Computed values

According to r2SCAN+U, Tl2UF6 (Immm) has a local magnetic moment on U of 1.68 μB.

At the r2SCAN+rVV10 level, C8H12CuN4O6V2 (#14) shows a local magnetic moment on Cu of 0.65 μB.

According to r²SCAN, Hf2Co21B6 (#225) has a local magnetic moment on Hf of -0.20 μB and a local magnetic moment on B of -0.09 μB.

At the r2SCAN+rVV10 level, Na3PaNp2Te6 (#12) shows a local magnetic moment on Pa of 1.42 μB and a local magnetic moment on Np of 3.92 μB.